{"formula": "PbSb2O6-type SrSb2O6", "sg": "P-31m", "xc": "r2SCAN+rVV10", "calculated minimum direct band gap [eV]": 4.02}
{"formula": "Al₂Te₅", "sg": "I4/m, no. 87", "xc": "HSE06 hybrid DFT", "calculated minimum direct band gap [eV]": 2.01}
{"formula": "Zn₃TeSe₂", "sg": "Cc, no. 9", "xc": "HSE06 hybrid DFT", "calculated minimum direct band gap [eV]": 2.27}
{"formula": "arsenolite (As4O6)", "sg": "Fd-3m", "xc": "HSE06+D3", "calculated minimum direct band gap [eV]": 5.49, "crystal density [g/cm^3]": 4.05, "experiment": "band gap 4.0 eV (senarmontite type), density 3.86 g/cm³ (cubic)"}
{"formula": "NaAlO₂", "sg": "I-42d, no. 122", "xc": "HSE06 hybrid DFT", "calculated minimum direct band gap [eV]": 6.07}
{"formula": "Ca₃Mg₆SnGeSi₃", "sg": "P6₃, no. 173", "xc": "HSE06 hybrid DFT", "calculated minimum direct band gap [eV]": 0.60}
{"formula": "Na5(CN2)2(N3)", "sg": "I4/mmm", "xc": "HSE06 hybrid DFT", "calculated minimum direct band gap [eV]": 4.03}
{"formula": "BaAl₄SnTe₈", "sg": "C2, no. 5", "xc": "HSE06 hybrid DFT", "calculated minimum direct band gap [eV]": 2.47, "calculated band gap with SOC [eV]": 1.97}